DFT results

Al5B2P2As5 in R3m, +3% biaxial strain in the (0001) plane, other dimensions held / PBEsol (remark: doubtful: the gap is so narrow that the bands may be inverted) / directionally averaged hole effective mass (harmonic mean): 0.217 m₀
Mg7CuO8 in P4/mmm / r2SCAN / magnetization M: 0.06 Bohr magnetons per atom
Sc4FeAl3 in P4/mmm, +1.6% biaxial strain in the (001) plane / r2SCAN / average volume per atom: 18.4 A^3/atom
LiAuH2S2 in Pm, at 3 GPa / PBEsol / a-axis lattice constant: 4.300 Å / cell parameter along the c axis: 4.676 Å / ρ: 5.254 g cm⁻³ / average nearest-neighbor distance: 1.686 Å / smallest first-neighbour distance of lithium: 2.405 Å / longest Li bond length in the first coordination shell: 3.015 Å
AgCu2AsSe4 in P-42m / PBEsol / E_form: 0.01 eV atom⁻¹
Nb2Mo5 in R-3m / PET-OMat-S (machine-learned potential) (remark: without LO-TO splitting) / maximum zone-center phonon frequency (no LO-TO splitting): 244 1/cm
Zr2NbMoS8 in Imm2 / r2SCAN+D3(BJ)-ATM / E_form: -1.36 eV atom⁻¹
Hf4Mn in I4/m, on the lattice of Ta4Mn / HISS / density of electronic states g(E) within roughly 0.2 eV on either side of the Fermi level: 0.618 states/eV per atom
TlFeSe2 in C2/m, -3% uniaxial strain along [010], other dimensions held / LDA (remark: not the ground state; doubtful) / density of electronic states g(E) within roughly 0.2 eV on either side of the Fermi level: 0.665 states/eV per atom
C6H11NO2 in Pna21, at 2 GPa / r2SCAN+D3(BJ) / calculated band gap Eg: 5.23 eV
Ti7Sn in I4/mmm / PBEsol / calculated band gap Eg: 0.00 eV
Pt2AgCu4 in R3m / PBEsol / E_form: -0.04 eV atom⁻¹
ordered Sc0.4In0.2Ga0.4N in C2/m / PBEsol / average volume per atom: 10.8 A^3/atom
AlBPSb in Pm, -3% biaxial strain in the (001) plane / HSE06 / density of electronic states g(E) within roughly 0.2 eV on either side of the Fermi level: 0.130 states/eV per atom
CaCrF6 in Fm-3m / PBEsol / density of electronic states g(E) within roughly 0.2 eV on either side of the Fermi level: 0.926 states/eV per atom / spin polarization near the Fermi level: 100 % / largest atomic spin magnetic moment: 1.887 μB
SbSeI in P63mc / r2SCAN+D3(BJ) / B0: 23 GPa